Q: What does GGA-PBEsol give for ordered Sn0.125Si0.875 (No. 115)?
A: The lowest optical phonon frequency at Γ (imaginary shown as negative) is 74.57 cm-1.

Task: estimate the PET-OMat-S (machine-learned potential) result for Al2Ni5Zn (No. 65).
Answer: lowest optical phonon frequency at Γ (imaginary shown as negative) 115.6 cm-1

Task: estimate the PET-MAD-S 1.6 (machine-learned potential) result for Lu3SSe2 (No. 71).
Answer: lowest optical phonon frequency at Γ (imaginary shown as negative) 56.39 cm-1

Task: estimate the r²SCAN result for H4MgTl2 (No. 139).
Answer: lowest optical phonon frequency at Γ (imaginary shown as negative) -151.6 cm-1

Q: What does HSE06+D3 give for CH6BF4N3 (No. 160) (external pressure of 2 GPa)?
A: The lowest optical phonon frequency at Γ (imaginary shown as negative) is 61.00 cm-1.

Q: What does r2SCAN+D3(BJ) give for C6H5ClN2 (No. 2)?
A: The lowest optical phonon frequency at Γ (imaginary shown as negative) is 42.79 cm-1.

Task: estimate the MACE-MPA-0 (machine-learned potential) result for AuCu4In (No. 12).
Answer: lowest optical phonon frequency at Γ (imaginary shown as negative) 75.74 cm-1

Task: estimate the PET-MAD-S 1.6 (machine-learned potential) result for ordered Cd0.75Mg0.25S0.5Te0.5 (No. 25).
Answer: lowest optical phonon frequency at Γ (imaginary shown as negative) 33.44 cm-1

Q: What does PET-OMat-S (machine-learned potential) give for Cu5O8 (No. 216)?
A: The lowest optical phonon frequency at Γ (imaginary shown as negative) is 127.0 cm-1.

Task: estimate the PET-OMat-S (machine-learned potential) result for MnPt4Ni4 (I4/mmm).
Answer: lowest optical phonon frequency at Γ (imaginary shown as negative) 72.29 cm-1

Task: estimate the GGA-PBEsol result for Al5GaP6 (No. 157) (under uniaxial strain of +0.5% in the [11-20] direction).
Answer: lowest optical phonon frequency at Γ (imaginary shown as negative) 92.26 cm-1, average ε∞ 8.737 and orientationally averaged refractive index in the long-wavelength limit 2.956

Task: estimate the PET-OMAD-S (machine-learned potential) result for Nb5Al3C (P63/mcm).
Answer: lowest optical phonon frequency at Γ (imaginary shown as negative) 64.87 cm-1